Computed values

1. SrBi (C2/m, no. 12): r2SCAN+rVV10 states at Fermi level with spin-orbit coupling 0.21 per eV per atom
2. SrSnGeBr6 (P4_2nm, no. 102): r2SCAN+rVV10 electrons per atom (filled shells, Sn 5s) 1.9, band centre from the valence band top (filled shells, Sn 5s) -5.29 eV, electrons per atom (filled shells, Sn 5p) 1.4, electrons per atom (filled shells, Ge 4s) 2.0, band centre from the valence band top (filled shells, Ge 4s) -6.68 eV, electrons per atom (filled shells, Ge 4p) 1.6